DFT results

[HSE06] KTl2UBr6 (space group R3): theoretical band gap = 3.04 eV
[r2SCAN+U] alpha-Na3UO4: volume = 13.6 Å³/atom
[r2SCAN] Ba2GdNbO6 (barium gadolinium niobate) (space group #225): mean spins with what they induce (Gd) = 7 μB
[r2SCAN] Mg3CrRh4 (space group #123): nearest neighbours (Cr–Rh) = 2.60 Å, nearest neighbours (Mg–Rh) = 2.65 Å
[r2SCAN] GaSnF5 (space group #15): distance to the next valence band = 0.22 eV
[r2SCAN] MgZnO2 (space group R-3m): energy above hull = 266 meV/atom, cohesive energy = 4.25 eV/atom, density = 4.19 g/cm³
[r2SCAN+U] CaMoF6 (space group #148): hole mass (in the ab plane) = 27 m_e, hole mass (along c) = 13 m_e
[r2SCAN] Nb4BBi2 (space group #87): field gradient Vzz (B) = 1.08 ×10²¹ V/m², field gradient's asymmetry (B) = 0.00, quadrupole coupling size (B) = 1.06 MHz, highest NQR line (B) = 0.531 MHz, field gradient Vzz (Bi) = -3.02 ×10²¹ V/m², field gradient's asymmetry (Bi) = 0.16
[r2SCAN+rVV10 shifted to the HSE06 gap] K2AgCeCl8 (space group #2): refractive index at 589 nm (at 32° from c) = 1.66, refractive index at 589 nm (at 35° from a) = 2.05, refractive index at 589 nm (at 49° from b) = 2.29
[r2SCAN] La3RuAu2 (space group #65): interband ε2 (3 eV) = 11, interband ε2 (5 eV) = 8.6
[r2SCAN] Tl2Ag2F7 (space group #65): mean Bader basin volume (Tl) = 16.5 Å³, mean Bader basin volume (Ag) = 20.5 Å³, mean Bader basin volume (F) = 13.4 Å³
[HSE06] Au2InAlSe4 (space group #82): theoretical least direct gap = 0.50 eV, theoretical band gap with spin-orbit coupling = 0.43 eV, theoretical least direct gap with spin-orbit coupling = 0.43 eV
[r2SCAN+rVV10] Zn2SnSb3 (space group #9): mean Bader basin volume (Zn) = 19.0 Å³, mean Bader basin volume (Sn) = 29.9 Å³, mean Bader basin volume (Sb) = 36.5 Å³
[r2SCAN+U shifted to the HSE06 gap] ZnMnO2 (space group #33): refractive index at long wavelengths = 1.97, electronic permittivity = 3.87, refractive index at 589 nm = 2.09, birefringence at long wavelengths = 0.008, birefringence at 589 nm = 0.032, onset of direct absorption at 1 per μm = 2.29 eV
[r2SCAN] Ta2CoB2 (space group P4/mbm): theoretical band gap = 0.00 eV
[r2SCAN] Ti3Cu4In (space group #123): states at the Fermi level per eV per atom of its element (Ti 3d) = 1.03, states at the Fermi level per eV per atom of its element (Cu 3d) = 0.11, states at the Fermi level per eV per atom of its element (In 5s) = 0.033, states at the Fermi level per eV per atom of its element (In 5p) = 0.20